Computed values

low-density a-InGaZnO4 (ρ = 5.53 g/cm³), O atom (bonded to 2 Ga and 1 Zn; 3.79 Å from the defect) at an O vacancy (charge +2; the missing O was bonded to 1 In, 1 Ga and 1 Zn; nearest metals Zn at 2.4 Å, In at 2.5 Å, Ga at 2.7 Å, Zn at 3.0 Å and In at 3.2 Å)
functional: HSE06 on r2SCAN geometries
remark: such values missed their lab check; a learned potential made the glass
quadrupole coupling C_Q of ¹⁷O: 5.63 MHz